{"formula": "trigonal O9RuSr3Zr2", "sg": "P-3m1", "xc": "MACE-MPA-0 (machine-learned potential)", "frequency of the highest optical mode at Γ in the computed cell [1/cm]": 789.3}
{"formula": "trigonal ordered Al0.5Ga0.5As", "sg": "P3m1", "xc": "GFN1-xTB (tight binding)", "frequency of the highest optical mode at Γ in the computed cell [1/cm]": 321.3}
{"formula": "triclinic ordered Al0.25In0.75Se", "sg": "P1", "xc": "PET-OMat-S+D3(BJ) (machine-learned potential)", "frequency of the highest optical mode at Γ in the computed cell [1/cm]": 318.6}
{"formula": "BaSr3Te4", "sg": "Pm-3m", "xc": "DFT-PBEsol", "frequency of the highest optical mode at Γ in the computed cell [1/cm]": 130.5, "mixing energy relative to BaTe and SrTe in the Fm-3m structure [meV/atom]": 18.47}
{"formula": "Al2AsP", "sg": "P-4m2", "xc": "DFT-PBEsol", "frequency of the highest optical mode at Γ in the computed cell [1/cm]": 413.0, "mixing energy relative to AlP and AlAs in the F-43m structure [meV/atom]": 6.491}
{"formula": "In4AsSb3", "sg": "Amm2", "xc": "DFT-PBEsol", "frequency of the highest optical mode at Γ in the computed cell [1/cm]": 193.7}
{"formula": "rhombohedral Li2NbO6Ta", "sg": "R3", "xc": "MACE-MPA-0+D3(BJ) (machine-learned potential)", "frequency of the highest optical mode at Γ in the computed cell [1/cm]": 889.5, "mixing energy relative to LiNbO3 and LiTaO3 in the R3c structure [meV/atom]": -6.309}
{"formula": "BiBr6In", "case": "sheet", "xc": "DFT-PBEsol", "frequency of the highest optical mode at Γ in the computed cell [1/cm]": 202.7}
{"formula": "cubic ordered Si0.125Ge0.875", "sg": "P-43m", "xc": "PET-MAD-S 1.6 (machine-learned potential)", "frequency of the highest optical mode at Γ in the computed cell [1/cm]": 370.2, "mixing enthalpy (reference states: Si and Ge, both in space group Fd-3m) [meV/atom]": 1.501}
{"formula": "tetragonal ordered Cd0.5Mg0.5Te", "sg": "I-42d", "xc": "DFT-PBE", "frequency of the highest optical mode at Γ in the computed cell [1/cm]": 247.2}
{"formula": "ScAlN2", "sg": "P4/mmm", "xc": "DFT-PBEsol", "frequency of the highest optical mode at Γ in the computed cell [1/cm]": 632.6}
{"formula": "cubic ordered Al0.75Ga0.25P", "sg": "P-43m", "xc": "PBE+D4", "frequency of the highest optical mode at Γ in the computed cell [1/cm]": 444.3, "mixing energy relative to GaP and AlP in the F-43m structure [meV/atom]": 2.724}
{"formula": "cubic Al4Cu3Ni", "sg": "Im-3m", "xc": "EAM (force field)", "frequency of the highest optical mode at Γ in the computed cell [1/cm]": 310.6, "mixing energy relative to NiAl and CuAl in the Pm-3m structure [meV/atom]": 1.598}
{"formula": "Ca2Cd2SbAsI2", "sg": "Fmm2", "xc": "PET-OMat-S+D3(BJ) (machine-learned potential)", "frequency of the highest optical mode at Γ in the computed cell [1/cm]": 230.8, "mixing energy relative to CaCdAsI and CaCdSbI in the Pmm2 structure [meV/atom]": -0.671}
{"formula": "Ge2BiSbTe5", "sg": "Cm", "xc": "PET-OMAD-S (machine-learned potential)", "frequency of the highest optical mode at Γ in the computed cell [1/cm]": 159.6}
{"formula": "Ca3NSb", "sg": "Pm-3m", "xc": "PET-OMAD-S+D3(BJ) (machine-learned potential)", "frequency of the highest optical mode at Γ in the computed cell [1/cm]": 467.2}
{"formula": "cubic ordered Cd0.25Hg0.75Te", "sg": "P-43m", "xc": "PET-OMAD-S (machine-learned potential)", "frequency of the highest optical mode at Γ in the computed cell [1/cm]": 142.2, "mixing energy relative to HgTe and CdTe in the F-43m structure [meV/atom]": 2.741}
{"formula": "diamond cubic Si", "xc": "WC", "frequency of the highest optical mode at Γ in the computed cell [1/cm]": 516.4}
{"formula": "tetragonal As2GeMg", "sg": "I-42d", "xc": "SevenNet-0+D3(BJ) (machine-learned potential)", "frequency of the highest optical mode at Γ in the computed cell [1/cm]": 277.5}
{"formula": "zinc-blende HgTe", "xc": "optB88-vdW", "frequency of the highest optical mode at Γ in the computed cell [1/cm]": 122.1}
{"formula": "trigonal AgI2LiO6", "sg": "P3", "xc": "MACE-MPA-0 (machine-learned potential)", "frequency of the highest optical mode at Γ in the computed cell [1/cm]": 733.0}
{"formula": "Na3LiCl4", "sg": "Pm-3m", "xc": "DFT-r2SCAN", "frequency of the highest optical mode at Γ in the computed cell [1/cm]": 226.1}
{"formula": "orthorhombic MoO9W2", "sg": "Cmmm", "xc": "DFT-PBE", "frequency of the highest optical mode at Γ in the computed cell [1/cm]": 935.3}
{"formula": "tetragonal HfNb2O8Zr", "sg": "I-42m", "xc": "MACE-MPA-0 (machine-learned potential)", "frequency of the highest optical mode at Γ in the computed cell [1/cm]": 675.0, "mixing energy relative to ZrNbO4 and HfNbO4 in the P-4m2 structure [meV/atom]": 0.986}
{"formula": "tetragonal ordered Ba0.5Sr0.5O", "sg": "P4/mmm", "xc": "MACE-MPA-0 (machine-learned potential)", "frequency of the highest optical mode at Γ in the computed cell [1/cm]": 260.9}
{"formula": "LiCuIn2F8", "sg": "C2/m", "xc": "PET-MAD-S 1.6 (machine-learned potential)", "remark": "doubtful", "frequency of the highest optical mode at Γ in the computed cell [1/cm]": 498.7, "mixing energy relative to CuInF4 and LiInF4 in the C2/m structure [meV/atom]": -3.855}
{"formula": "tetragonal O6Pb2TiZr", "sg": "I4mm", "xc": "DFT-r2SCAN", "frequency of the highest optical mode at Γ in the computed cell [1/cm]": 809.2}
{"formula": "tetragonal ordered ZnTe0.5Se0.5", "sg": "P-4m2", "xc": "Stillinger-Weber (force field)", "frequency of the highest optical mode at Γ in the computed cell [1/cm]": 313.6}
{"formula": "ScBi3O4Se2", "sg": "Amm2", "xc": "MACE-MPA-0 (machine-learned potential)", "frequency of the highest optical mode at Γ in the computed cell [1/cm]": 539.5}
{"formula": "TiGe3O8", "sg": "P2", "xc": "DFT-PBEsol", "frequency of the highest optical mode at Γ in the computed cell [1/cm]": 781.4, "mixing energy relative to GeO2 and TiO2 in the Pbcn structure [meV/atom]": 10.50}
{"formula": "HfZrO4", "sg": "I41/a", "xc": "DFT-r2SCAN", "frequency of the highest optical mode at Γ in the computed cell [1/cm]": 718.8, "mixing energy relative to HfO2 and ZrO2 in the P42/nmc structure [meV/atom]": 0.855}
{"formula": "NaCl-type SSn", "xc": "SevenNet-l3i5 (machine-learned potential)", "frequency of the highest optical mode at Γ in the computed cell [1/cm]": 84.76}